compound & symmetry & functional & theoretical density [g/cm³] & signed distance to the hull of all other phases (positive above) [meV atom⁻¹] & cohesive energy per atom [eV per atom] & N(E$_F$) [per eV per atom] \\
\hline
C$_3$ScTa$_2$ & R3m, rhombohedral & DFT-r2SCAN & 10.48 & 189 & 7.78 & 0.39 \\
CTaZr & F$\bar{4}$3m, cubic & DFT-r2SCAN & 10.23 & 144 & 7.67 & 0.61 \\